DFT results

An O atom (bonded to 2 In and 1 Zn at 1.97 to 2.07 Å) in low-density a-InGaZnO₄ (ρ = 5.53 g/cm³) (defect-free, quenched sample 8) was studied in LAK on r2SCAN geometries (remark: such values missed their lab check; a learned potential made the glass), where its ¹⁷O QCC (C_Q) equals 4.63 MHz.